Calculations on Zn3Pd2Na (P6/mmm) with DFT (r2SCAN) yield a crystal density of 7.01 g/cc, an E_compound − E_competing phases of 17 meV/atom, a cohesion energy of 2.69 eV atom⁻¹ and a density of states at the Fermi level of 0.22 per eV per atom.

Calculations on AuCs2N3 (P4/mmm) with DFT (r2SCAN) yield a crystal density of 4.93 g/cc and a cohesion energy of 3.42 eV atom⁻¹.

With DFT (r2SCAN), we obtain for NaRuSb (P4/nmm) a crystal density of 6.11 g/cc, an E_compound − E_competing phases of 34 meV/atom, a cohesion energy of 3.62 eV atom⁻¹ and a density of states at the Fermi level of 0.29 per eV per atom.

Calculations on titanium trichloride (C2/c) with r2SCAN+U+rVV10 yield a crystal density of 2.88 g/cc and an E_compound − E_competing phases of 59 meV/atom. When TiCl3 (hexagonal) is measured, the density is 2.64 g/cm³ (298 K).